Simulation summary

r2SCAN+rVV10 gives Ru on W's site beside an adatom of H in free-standing monolayer 2H-WS2 (remark: not checked against measurements) a formation energy when neutral (from hcp Ru, H2 gas and bcc W) of 3.10 eV.
r2SCAN+rVV10 predicts that the in-layer Mn interstitial defect in free-standing ML 2H-MoSe2 (remark: the same atoms are lower as another defect; not checked against measurements) has a neutral formation energy referenced to α-Mn of 2.91 eV.